First-principles data

mBJ run on Pb8S3Se5 in Pm, -0.8% biaxial strain in the (001) plane (remark: doubtful) finished: mean electron effective mass = 0.20 m_e
DFT (PBE) run on WO3 in P4/nmm, -3% biaxial strain in the (001) plane, other dimensions held (remark: doubtful) finished: mean electron effective mass = 0.25 m_e; vs experiment: unstrained WO3 (P21/c): electron mass = 0.9 m_e (298 K, approximate value)
DFT (PBE) run on trigonal WMo₃Se₅Te₃ in P3m1 (remark: doubtful: the gap is so narrow that the bands may be inverted) finished: mean electron effective mass = 0.75 m_e
DFT (PBEsol) run on YInTe₂Cl₂, freestanding sheet, isotropic in-plane strain of +4.8% finished: mean electron effective mass = 0.57 m_e
DFT (PBE) run on tetragonal ScPO₄ in I4̄, +0.8% biaxial strain parallel to (001) (remark: doubtful) finished: mean electron effective mass = 7.24 m_e
DFT (PBE) run on orthorhombic GeSi₂O₆ in C222, -0.5% biaxial strain parallel to (001) finished: mean electron effective mass = 0.54 m_e
r²SCAN+SOC run on ScBN2 in R3m finished: mean electron effective mass = 1.39 m_e
DFT (PBEsol) run on KAgO in I4/mmm, +1.5% shear strain between [110] and [001] finished: mean electron effective mass = 0.55 m_e